compound & symmetry & method & result \\
\hline
La4SbPTe2 & P2/m & r2SCAN+rVV10 & PDOS(EF) of lanthanum 5d orbitals per eV per atom of La 0.71; PDOS(EF) of lanthanum 4f orbitals per eV per atom of La 0.11; PDOS(EF) of antimony 5s orbitals per eV per atom of Sb 0.002; PDOS(EF) of antimony 5p orbitals per eV per atom of Sb 0.087; PDOS(EF) of phosphorus 3p orbitals per eV per atom of P 0.054; PDOS(EF) of tellurium 5s orbitals per eV per atom of Te 0.002 \\
intermetallic Ti₃CoNi₂ & P4/mmm & DFT (r2SCAN) & PDOS(EF) of titanium 3d orbitals per eV per atom of Ti 1.02; PDOS(EF) of cobalt 3d orbitals per eV per atom of Co 0.24; PDOS(EF) of nickel 3d orbitals per eV per atom of Ni 0.54 \\
intermetallic Ba₅Pd₂Ga & I4/mcm & DFT (r2SCAN) & PDOS(EF) of barium 5d orbitals per eV per atom of Ba 0.58; PDOS(EF) of palladium 4d orbitals per eV per atom of Pd 0.077; PDOS(EF) of gallium 4s orbitals per eV per atom of Ga 0.027; PDOS(EF) of gallium 4p orbitals per eV per atom of Ga 0.72 \\
La₆GeSi₂Br₃ & C2/m & r2SCAN+rVV10 & PDOS(EF) of lanthanum 5d orbitals per eV per atom of La 0.71; PDOS(EF) of lanthanum 4f orbitals per eV per atom of La 0.081; PDOS(EF) of germanium 4s orbitals per eV per atom of Ge 0.001; PDOS(EF) of germanium 4p orbitals per eV per atom of Ge 0.11; PDOS(EF) of silicon 3p orbitals per eV per atom of Si 0.088; PDOS(EF) of bromine 4p orbitals per eV per atom of Br 0.043 \\
CaY₂SnN (calcium yttrium tin nitride) & P4/mmm & DFT (r2SCAN) & PDOS(EF) of calcium 3d orbitals per eV per atom of Ca 0.26; PDOS(EF) of yttrium 4d orbitals per eV per atom of Y 0.74; PDOS(EF) of tin 5s orbitals per eV per atom of Sn 0.008; PDOS(EF) of tin 5p orbitals per eV per atom of Sn 0.082; PDOS(EF) of nitrogen 2p orbitals per eV per atom of N 0.038 \\
intermetallic HfIrSn & P-62m & DFT (r2SCAN) & PDOS(EF) of hafnium 5d orbitals per eV per atom of Hf 0.19; PDOS(EF) of iridium 5d orbitals per eV per atom of Ir 0.15; PDOS(EF) of tin 5s orbitals per eV per atom of Sn 0.006; PDOS(EF) of tin 5p orbitals per eV per atom of Sn 0.096 \\
intermetallic La₂MgPt₄Sn₃ & P-4m2 & DFT (r2SCAN) & PDOS(EF) of lanthanum 5d orbitals per eV per atom of La 0.76; PDOS(EF) of lanthanum 4f orbitals per eV per atom of La 0.082; PDOS(EF) of platinum 5d orbitals per eV per atom of Pt 0.26; PDOS(EF) of tin 5s orbitals per eV per atom of Sn 0.030; PDOS(EF) of tin 5p orbitals per eV per atom of Sn 0.41 \\
Y7C2Bi3 & Cmmm & r2SCAN+rVV10 & PDOS(EF) of yttrium 4d orbitals per eV per atom of Y 0.80; PDOS(EF) of carbon 2p orbitals per eV per atom of C 0.13; PDOS(EF) of bismuth 6s orbitals per eV per atom of Bi 0.026; PDOS(EF) of bismuth 6p orbitals per eV per atom of Bi 0.11 \\